Computed values

Q: What does r2SCAN give for an O atom (bonded to 3 In; 3.39 Å from the defect) at an O vacancy (charge 0; the missing O was bonded to 3 In; nearest metals In at 1.8 Å, In at 1.9 Å, In at 2.3 Å, Ga at 3.2 Å and Zn at 3.6 Å) in amorphous InGaZnO4 with a low mass density of 4.75 g cm⁻³ (remark: such values missed their lab check; a learned potential made the glass)?
A: The ¹⁷O C_Q is 5.53 MHz and the electric-field-gradient (EFG) asymmetry η is 0.62.

Q: What does unimolecular rate theory on CCSD(T)//PBE0-D3(BJ) give for gaseous SiCl2(CH3)2 (10 Pa in 100 Pa of N2) (remark: the same calculation in ωB97M-V missed its lab check on main-group rates; faster routes may be missing)?
A: The base-10 logarithm of the total one-step unimolecular dissociation rate in s⁻¹ at 100 °C is -32.2, the base-10 logarithm of the total one-step unimolecular dissociation rate in s⁻¹ at 200 °C is -22.4, the base-10 logarithm of the total one-step unimolecular dissociation rate in s⁻¹ at 300 °C is -16.0, the base-10 logarithm of the total one-step unimolecular dissociation rate in s⁻¹ at 400 °C is -11.2 and the decomposition temperature at a total one-step unimolecular rate of 0.01 s⁻¹ is 705 °C.